DFT results

Within derived from r2SCAN and from the RPA on formation and cohesion (on r2SCAN's orbitals), ZnSr$_{2}$AsN (P2$_{1}$/m) is found to have a RPA–DFT formation energy discrepancy of 0.05 eV atom⁻¹.